{"compound": "monoclinic ordered K0.5Li1.5PaSe3", "space_group": "C2/m", "method": "r²SCAN+rVV10", "electron DOS mass mde [m_0]": 7.2, "NC (300 K) [cm^-3]": 4.9e+20, "energy separation to the next conduction band of the same spin [eV]": 0.05, "hole DOS mass mdh [m_0]": 20, "effective valence band density of states (300 K) [cm^-3]": 2.2e+21, "energy offset ΔE to the next same-spin valence band [eV]": 0.05}
{"compound": "monoclinic KVO2(SO4)·3H2O", "space_group": "P21", "method": "r²SCAN", "electron DOS mass mde [m_0]": 9.0, "NC (300 K) [cm^-3]": 6.7e+20, "spacing of the two lowest CBs [eV]": 0.00, "effective mass (holes) [m_0]": 37, "hole DOS mass mdh [m_0]": 23, "effective valence band density of states (300 K) [cm^-3]": 2.8e+21}
{"compound": "tetragonal K1 Na1 O4 Os1", "space_group": "I-4", "method": "r²SCAN", "electron DOS mass mde [m_0]": 3.2, "NC (300 K) [cm^-3]": 1.4e+20, "spacing of the two lowest CBs [eV]": 0.55, "effective mass (holes) [m_0]": 17, "hole DOS mass mdh [m_0]": 23, "effective valence band density of states (300 K) [cm^-3]": 2.7e+21}
{"compound": "trigonal As2 Hg1 O6", "space_group": "P-31m", "method": "r²SCAN", "electron DOS mass mde [m_0]": 0.23, "NC (300 K) [cm^-3]": 2.7e+18, "spacing of the two lowest CBs [eV]": 3.98, "effective mass (holes) [m_0]": 1.1, "hole DOS mass mdh [m_0]": 7.0, "effective valence band density of states (300 K) [cm^-3]": 4.6e+20}
{"compound": "monoclinic Cu1 Li3 Ni2 O6", "space_group": "C2/m", "method": "r²SCAN+U", "electron DOS mass mde [m_0]": 5.7, "NC (300 K) [cm^-3]": 3.5e+20, "energy separation to the next conduction band of the same spin [eV]": 0.01, "effective mass (holes) [m_0]": 1.8, "hole DOS mass mdh [m_0]": 3.2, "effective valence band density of states (300 K) [cm^-3]": 1.4e+20}
{"compound": "trigonal Cd2 Cs3 F9 Sn1", "space_group": "P-3m1", "method": "r²SCAN", "electron DOS mass mde [m_0]": 0.52, "NC (300 K) [cm^-3]": 9.5e+18, "spacing of the two lowest CBs [eV]": 1.44, "effective mass (holes) [m_0]": 1.6, "hole DOS mass mdh [m_0]": 2.6, "effective valence band density of states (300 K) [cm^-3]": 1e+20}
{"compound": "MgBr2·6H2O", "space_group": "C2/m", "method": "r²SCAN+rVV10", "electron DOS mass mde [m_0]": 0.42, "NC (300 K) [cm^-3]": 6.8e+18, "spacing of the two lowest CBs [eV]": 2.31, "effective mass (holes) [m_0]": 4.5, "hole DOS mass mdh [m_0]": 6.8, "effective valence band density of states (300 K) [cm^-3]": 4.4e+20}
{"compound": "C14H18Cl4MoN2", "space_group": "C2/m", "method": "r²SCAN+rVV10", "electron DOS mass mde [m_0]": 4.4, "NC (300 K) [cm^-3]": 2.3e+20, "energy separation to the next conduction band of the same spin [eV]": 2.27, "energy distance to the bottom of the conduction band of opposite spin [eV]": 0.82, "effective mass (holes) [m_0]": 5.9, "hole DOS mass mdh [m_0]": 5.6}